Simulation summary

| Compound | Space group | System | Functional | Result |
|---|---|---|---|---|
| AlIn5As3Sb3 | Pm | - | rMS-RPBEl | calculated E_LUMO − E_HOMO 0.082 eV |
| Ga2Ru3La5 | I213 | neutral vacant La site (16-fold site), 40-atom cell | DFT (r2SCAN) | calculated E_LUMO − E_HOMO 0.000 eV |
| AlSiCN | P3m1 | V substituting for Si, 1 in 18 | M06-SX | calculated E_LUMO − E_HOMO 1.618 eV; total magnetization of the cell 1 Bohr magnetons; maximum local spin moment 1.076 Bohr magnetons |
| Cu3AsS4 | Pmn21 | Te substituting for S (site 2 of 3), 1 in 16 | HSEsol+SOC | calculated E_LUMO − E_HOMO 1.006 eV |